DFT results

At the RPBE level, a (100)-oriented surface of H1 Ni2 in Pbcn, no. 60 (slab: large) shows a ΔE_H (RPBE) of -0.57 eV.
At the RPBE level, Ge1 Pd8 S1 in P-4, no. 81 shows a ΔE_H (RPBE) of -0.30 eV.